Formula  Theory  Remark  Result
interface of InP₀.₃₁₂₅As₀.₆₈₇₅ with Cd₀.₈₇₅Mg₀.₁₂₅S₀.₈₁₂₅Se₀.₁₈₇₅ on a (110) InP substrate  HSE06 with spin–orbit coupling  -  valence band offset of InP0.3125As0.6875 with respect to Cd0.875Mg0.125S0.8125Se0.1875 1.36 eV; calculated band gap of InP0.3125As0.6875 0.660 eV; calculated band gap of Cd₀.₈₇₅Mg₀.₁₂₅S₀.₈₁₂₅Se₀.₁₈₇₅ 2.16 eV
Ca0.5Pb0.5HfO3/KNbO3 on KNbO3(001)  a dielectric-dependent hybrid with spin–orbit coupling  -  valence band offset of Ca₀.₅Pb₀.₅HfO₃ with respect to KNbO₃ 0.957 eV; calculated band gap of Ca₀.₅Pb₀.₅HfO₃ 4.34 eV; calculated band gap of KNbO₃ 2.89 eV
interface of β-Al₁.₂₅In₀.₂₅Ga₀.₅O₃ with β-In₀.₂₅Al₀.₇₅GaO₃ on a (001) β-Ga₂O₃ substrate  a dielectric-dependent hybrid with spin–orbit coupling  this method failed a lab check: barrier for holes  valence band offset of β-Al1.25In0.25Ga0.5O3 with respect to β-In0.25Al0.75GaO3 -0.224 eV
β-Al1.5In0.5O3/β-AlIn0.5Ga0.5O3 on β-Ga2O3(010)  a dielectric-dependent hybrid with spin–orbit coupling  this method failed a lab check: barrier for holes  valence band offset of β-Al₁.₅In₀.₅O₃ with respect to β-AlIn₀.₅Ga₀.₅O₃ -0.175 eV
interface of GaSb with In₀.₃₁₂₅Al₀.₂₅Ga₀.₄₃₇₅As₀.₇₅Sb₀.₂₅ on a (001) GaSb substrate  HSE06 with spin–orbit coupling  -  valence band offset of GaSb with respect to In₀.₃₁₂₅Al₀.₂₅Ga₀.₄₃₇₅As₀.₇₅Sb₀.₂₅ 0.318 eV; calculated band gap of GaSb 0.589 eV
interface of Ga₀.₂₅Al₀.₇₅N with Ga₀.₁₂₅Al₀.₈₇₅N on a (101̄0) AlN substrate  HSE06 with spin–orbit coupling  this method failed a lab check: barrier for holes  valence band offset of Ga0.25Al0.75N with respect to Ga0.125Al0.875N 0.120 eV
interface of SrZrO₃ with K₀.₅Na₀.₅Ta₀.₅Nb₀.₅O₃ on a (001) KNbO₃ substrate  a dielectric-dependent hybrid with spin–orbit coupling  -  valence band offset of SrZrO₃ with respect to K₀.₅Na₀.₅Ta₀.₅Nb₀.₅O₃ -0.421 eV; calculated band gap of SrZrO₃ 5.90 eV; calculated band gap of K₀.₅Na₀.₅Ta₀.₅Nb₀.₅O₃ 3.35 eV
ZnO/Mg0.125Cd0.25Zn0.625O on ZnO(0001)  HSE06 with spin–orbit coupling  this method failed a lab check: barrier for holes  valence band offset of ZnO with respect to Mg₀.₁₂₅Cd₀.₂₅Zn₀.₆₂₅O -0.0254 eV
interface of Zn₀.₂₅Mg₀.₇₅S₀.₉₃₇₅Se₀.₀₆₂₅ with Ge on a (110) Ge substrate  HSE06 with spin–orbit coupling  -  valence band offset of Zn₀.₂₅Mg₀.₇₅S₀.₉₃₇₅Se₀.₀₆₂₅ with respect to Ge -2.83 eV; calculated band gap of Zn₀.₂₅Mg₀.₇₅S₀.₉₃₇₅Se₀.₀₆₂₅ 3.88 eV; calculated band gap of Ge 0.716 eV
interface of β-Ga₁.₇₅In₀.₂₅O₃ with β-Al₀.₅In₀.₂₅Ga₁.₂₅O₃ on a (2̄01) β-Al₀.₂₅In₀.₂₅Ga₁.₅O₃ substrate  a dielectric-dependent hybrid with spin–orbit coupling  this method failed a lab check: barrier for holes  valence band offset of β-Ga1.75In0.25O3 with respect to β-Al0.5In0.25Ga1.25O3 -0.0505 eV
Zn0.1875Cd0.8125S/In0.125Al0.0625Ga0.8125As on Ge(110)  HSE06 with spin–orbit coupling  -  valence band offset of Zn₀.₁₈₇₅Cd₀.₈₁₂₅S with respect to In₀.₁₂₅Al₀.₀₆₂₅Ga₀.₈₁₂₅As -1.43 eV; calculated band gap of Zn₀.₁₈₇₅Cd₀.₈₁₂₅S 2.23 eV; calculated band gap of In₀.₁₂₅Al₀.₀₆₂₅Ga₀.₈₁₂₅As 1.21 eV
β-Ga2O3/β-AlIn0.25Ga0.75O3 on β-Al0.5In0.5GaO3(010)  a dielectric-dependent hybrid with spin–orbit coupling  this method failed a lab check: barrier for holes  valence band offset of β-Ga₂O₃ with respect to β-AlIn₀.₂₅Ga₀.₇₅O₃ 0.107 eV